{"compound": "TaCo4Zn", "space_group": "F-43m, cubic", "method": "r2SCAN meta-GGA", "total magnetic moment per atom [μB/atom]": 0.87}
{"compound": "Zr4Ru3Ir", "space_group": "Pmmm", "method": "r2SCAN meta-GGA", "total DOS at the Fermi energy calculated with SOC [per eV per atom]": 0.46, "cohesive energy per atom with spin-orbit coupling (SOC) [eV atom⁻¹]": 6.63}
{"compound": "Fe6CoGe", "space_group": "R-3m, rhombohedral", "method": "r2SCAN meta-GGA", "Co-site Vzz [×10²¹ V/m²]": -0.11, "asymmetry parameter of the electric field gradient at Co": 0.00, "absolute value of eQV_zz/h at the cobalt nucleus [MHz]": 1.14, "Co NQR frequency ν_NQR (highest line) [MHz]": 0.245, "Ge-site Vzz [×10²¹ V/m²]": 0.90, "asymmetry parameter of the electric field gradient at Ge": 0.00}
{"compound": "La4Ag2N", "space_group": "C2/m", "method": "r2SCAN meta-GGA", "slope of ln(magnetic moment) vs. ln(volume)": 1.30, "modulus of hydrostatic compression [GPa]": 53.3}
{"compound": "RbSrNbS4", "space_group": "P2_1/m, monoclinic", "method": "r2SCAN+rVV10", "volume [Å³ per atom]": 29.3}
{"compound": "YMg2Au", "space_group": "F-43m, cubic", "method": "r2SCAN meta-GGA", "ħω_p [eV]": 3.42, "rms electron group velocity at EF [×10⁵ m/s]": 4.78, "electrical resistivity times electron MFP [×10⁻¹⁶ Ω m²]": 22.0}
{"compound": "Sr7TiN6", "space_group": "Pbcn, orthorhombic", "method": "r2SCAN meta-GGA", "average electron effective mass [m_0]": 0.62}
{"compound": "La3Y7", "space_group": "C2/m", "method": "r2SCAN meta-GGA", "⟨V_Bader⟩(La) [Å3]": 37.3, "⟨V_Bader⟩(Y) [Å3]": 33.4}